{"compound": "dissociation of Zn(OSiH₃)⁺ into Zn⁺ and SiH₃O in the gas phase", "method": "ωB97M-V//ωB97X-D3(BJ)", "remark": "not checked against measurements; the ion is at best metastable", "0 K dissociation energy [eV]": 2.69}